- Ti₄Mo in I4/m, (101) face, d_slab = 8.7 Å: r2SCAN+D3(BJ)-ATM surface energy 2.5 J/m²
- SrGaBi in Pnma, (100) face, d_slab = 12.5 Å: vdW-DF3-opt1 (remark: doubtful: it includes the strain energy of another functional's geometry) surface energy 0.8 J/m²
- Mg2Pt3Al in Cmmm, (010) surface, 6.2 Å film: r2SCAN surface energy 1.7 J/m²
- SrAg3Ga in I4mm, (100) surface, 4.7 Å film: r2SCAN surface energy 0.8 J/m²